LDA gives a (0 0 1)-oriented La4Zn2O surface in I4/mmm (film 21.8 angstroms in thickness) a vacuum work function of 2.3 eV.